DFT results

transition-state theory on r²SCAN+rVV10 run on clean W(110), reaction HfCl4 → HfCl3* + Cl* at a full inhibitor layer of butanoic acid (bound by nPrCOOH → C4H7O* + O* + ½ H2; 4.0 per nm²), 1.48 nm² periodic slab, gas held at 10 Pa (remark: not checked against measurements; a lower path may exist; from a constrained structure, not a true saddle; the inhibitors move aside, over an unknown barrier; the top may be a constrained point on the way into the layer; with estimated vibrations) finished: log10 of the prefactor of the reaction from the adsorbed state in s⁻¹ (250 °C) = 13.9
ωB97M-V//r²SCAN+rVV10 run on hydroxylated m-HfO2(-111) (2.3 terminal OH/nm², 2.3 bridging OH/nm²), MoO2Cl2 adsorbed on a full inhibitor layer of butanethiol (bound by BuSH + OH* → C4H9S* + H2O; 3.8 per nm²), 1.31 nm² supercell (remark: not checked against measurements) finished: molecular adsorption energy (negative if bound) = -1.26 eV